| compound | space group | case | theory | remark | strain normal to the (0001) plane [%] |
|---|---|---|---|---|---|
| HfTi4S3Se7 | P3m1, trigonal | -2.4% biaxial strain parallel to (0001) | r2SCAN+D3(BJ) | - | 1.280 |
| hcp Cu | - | -2% biaxial strain parallel to (0001) | GGA-PBEsol | - | 1.293 |
| RuNi | R-3m, rhombohedral | +0.75% biaxial strain parallel to (0001) | GGA-PBE | - | -0.442 |
| MoWS2Se2 | P-6m2, hexagonal | +0.75% biaxial strain parallel to (0001) | PBE+D3(BJ) | - | -0.265 |
| GaAlAsSb | P3m1, trigonal | -1% biaxial strain parallel to (0001) | LDA | - | 0.443 |
| Zn2Ga3AlO8 | R-3m | +0.75% biaxial strain in the (0001) plane | GGA-PBEsol | - | -0.492 |
| TaWMoN3 | R3 | +0.75% biaxial strain in the (0001) plane | GGA-PBE | - | -0.440 |
| Mo2ReS6 | P3m1 | +1.5% biaxial strain in the (0001) plane | PBE+D3(BJ) | - | -1.114 |
| NbMoS2Se2 | P-6m2 | -1.5% biaxial strain in the (0001) plane | rev-vdW-DF2 | - | 0.569 |
| TaMoS4 | P-6m2, hexagonal | -2% biaxial strain parallel to (0001) | PBE+D3(BJ) | - | 0.515 |
| Mo3VS4Se4 | P3m1, trigonal | +1% biaxial strain parallel to (0001) | PBE+D3(BJ) | - | -0.379 |
| 2H-BaMnO3 | P63/mmc, hexagonal | -0.75% biaxial strain parallel to (0001) | GGA-PBEsol | - | 0.149 |
| ordered InP0.25As0.75 | R3m, rhombohedral | +3% biaxial strain parallel to (0001) | GGA-PBEsol | - | -1.771 |
| ordered Hg0.5Zn0.5Te | R3m, rhombohedral | -1.2% biaxial strain parallel to (0001) | GGA-PBEsol | - | 0.899 |
| CdSn3S2Se2 | R-3m, rhombohedral | +0.5% biaxial strain parallel to (0001) | LDA | - | -0.594 |
| ScRuP | P-62m, hexagonal | -2% biaxial strain parallel to (0001) | GGA-PBE | - | 1.672 |
| β-InSe | - | +1.5% biaxial strain parallel to (0001) | PBE+D3(BJ) | - | -1.040 |
| ordered CuS0.5Se0.5 | P3m1, trigonal | +0.75% biaxial strain parallel to (0001) | LDA | - | -0.387 |
| Ga2NP | P3m1, trigonal | +3% biaxial strain parallel to (0001) | GGA-PBEsol | - | -1.578 |
| ordered Ta0.5Nb0.5C | P-6, hexagonal | +1.2% biaxial strain parallel to (0001) | GGA-PBEsol | - | -1.001 |
| Ga3PAs2 | P3m1, trigonal | +1% biaxial strain parallel to (0001) | GGA-PBE | - | -0.405 |
| FeNi2TeO6 | R3, rhombohedral | -2% biaxial strain parallel to (0001) | GGA-PBE | not the ground state | 2.079 |
| ordered AlSe0.75S0.25 | P3m1, trigonal | -0.5% biaxial strain parallel to (0001) | PBE+D3(BJ) | - | 0.277 |
| Ga7Te10 | R32 | -2% biaxial strain in the (0001) plane | GGA-PBE | - | 0.741 |
| SnPtS4 | P-3m1, trigonal | -1% biaxial strain parallel to (0001) | PBE+D3(BJ) | - | 1.465 |
| CaMg14Nb | P-6m2 | +1.6% biaxial strain in the (0001) plane | GGA-PBEsol | - | -0.607 |
| Sc2InAlO6 | R3, rhombohedral | +2% biaxial strain parallel to (0001) | r²SCAN | - | -1.664 |
| YInAlN3 | P3m1, trigonal | -1% biaxial strain parallel to (0001) | GGA-PBEsol | - | 0.516 |
| CuZn | R-3m, rhombohedral | +0.75% biaxial strain parallel to (0001) | GGA-PBEsol | - | -0.448 |
| Ti3Nb3Al2C4 | P3m1, trigonal | +1% biaxial strain parallel to (0001) | GGA-PBEsol | - | -0.721 |
| Au2AgIn2 | P3m1 | +4.5% biaxial strain in the (0001) plane | PBE+D3(BJ) | - | -7.721 |
| Al2NP | R3m, rhombohedral | -1% biaxial strain parallel to (0001) | PBE+D3(BJ) | - | 0.537 |